{"compound": "Pb2TeSe6", "space_group": "C2/m", "method": "rVV10", "formation energy [eV/atom]": -0.14}
{"compound": "KAgF2", "space_group": "R-3m", "method": "DFT (PBEsol)", "formation energy [eV/atom]": -1.80}
{"compound": "Cd3ZnS3Te", "space_group": "Pm", "method": "r2SCAN meta-GGA", "formation energy [eV/atom]": -0.77}
{"compound": "RbK3Na2P2", "space_group": "P3m1", "method": "HSE06 hybrid DFT", "formation energy [eV/atom]": -0.29}
{"compound": "V2AuCu", "space_group": "P4/mmm", "method": "DFT-LDA", "formation energy [eV/atom]": 0.09}
{"compound": "Ta2InC", "space_group": "P63/mmc", "method": "DFT (PBEsol)", "formation energy [eV/atom]": -0.46}
{"compound": "SrSnSO6", "space_group": "P312", "method": "vdW-DF2", "formation energy [eV/atom]": -1.68}
{"compound": "LiTiRhPb", "space_group": "F-43m", "method": "PET-OMAD-S+D3(BJ) (machine-learned potential)", "formation energy [eV/atom]": -0.47}
{"compound": "VP2", "space_group": "C2/m", "method": "DFT-LDA", "formation energy [eV/atom]": -0.76}
{"compound": "Al7N3Sb4", "space_group": "R3", "method": "rSCAN", "remark": "doubtful: it includes the strain energy of another functional's geometry", "formation energy [eV/atom]": -0.46}
{"compound": "TiV2RuN4", "space_group": "P-3m1", "method": "r2SCAN meta-GGA", "formation energy [eV/atom]": -0.93}
{"compound": "LiNbOsSi", "space_group": "F-43m", "method": "HSE06 hybrid DFT", "formation energy [eV/atom]": -0.61}